Calculated properties

At the PBEsol ΔSCF on r²SCAN+rVV10 geometries level, a Sb atom (in a molecule with no bond to the surface; bonded to 3 O) of intact adsorbed Sb(OEt)3 on SiO2(101) (α-cristobalite, single SiOH: 4.9 nm⁻²) (coverage 0.61 per nm²) (remark: not checked against measurements; less sure, as electrons probably drifted into a level that the hole pulls down) shows a core-level Sb 3d5/2 binding-energy shift (relative to Sb bonded to 3 O in gaseous Sb(OEt)3) of 0.03 eV.